Calculated properties

## Ag₂BeGeS₄(121) surface [I-4]
r2SCAN results
surface energy: 0.5 J/m²

## Sr₅Nb₄O₁₅(10-13) surface [P-3m1]
r2SCAN results
surface energy: 1.0 J/m²

## EuRuB4 [Pbam], (041) surface
r2SCAN results
surface energy: 2.1 J/m²

## CsBrF4 [Immm], (112) surface
r2SCAN+rVV10 results
surface energy: 0.2 J/m²

## Hf₄O(221) surface [Cmce]
r2SCAN results
surface energy: 2.0 J/m²

## CsHg₃Bi(100) surface [Cmcm]
r2SCAN+rVV10 results
surface energy: 0.5 J/m²

## Mn₂FeGe₃(001) surface [Cmmm]
r2SCAN results
surface energy: 1.4 J/m²

## AgCu₂NbSe₄(001) surface [P-42m]
r2SCAN results
surface energy: 0.4 J/m²

## TaGa₂(210) surface [Pnma]
r2SCAN results
surface energy: 1.5 J/m²

## Na₈Cd(301) surface [I4/mmm]
r2SCAN+rVV10 results
surface energy: 0.3 J/m²

## Mg₄ZrPd₁₅(100) surface [P4/mmm]
r2SCAN results
surface energy: 1.6 J/m²

## Lu₂MgSe₄(310) surface [Fd-3m]
r2SCAN+rVV10 results
surface energy: 0.8 J/m²

## Sc₅As₂(30-1) surface [C2/c]
r2SCAN results
surface energy: 1.2 J/m²

## LuCuGe(11-22) surface [P-6m2]
r2SCAN results
surface energy: 1.3 J/m²

## TiGeTe₄(041) surface [Cmc2₁]
r2SCAN+rVV10 results
surface energy: 0.3 J/m²

## NbSe₅(010) surface [C2/m]
r2SCAN+rVV10 results
surface energy: 0.2 J/m²

## LaY₇O₁₂(011) surface [C2/c]
r2SCAN results
surface energy: 1.0 J/m²

## CsI₂F(211) surface [P4/mmm]
r2SCAN+rVV10 results
surface energy: 0.2 J/m²

## La₃YO₆(11-23) surface [R-3]
r2SCAN results
surface energy: 1.0 J/m²

## ZnGaAlS₄(101) surface [I-4]
r2SCAN results
surface energy: 0.7 J/m²

## Zn₂TaN₃(100) surface [Cmc2₁]
r2SCAN+rVV10 results
surface energy: 1.3 J/m²

## nickel metavanadate(110) surface [P-1]
r2SCAN results
surface energy: 0.6 J/m²

## Zr₂O(01-11) surface [P-3m1]
r2SCAN results
surface energy: 1.6 J/m²

## CaAuGa(210) surface [Pnma]
PBEsol results
surface energy: 1.0 J/m²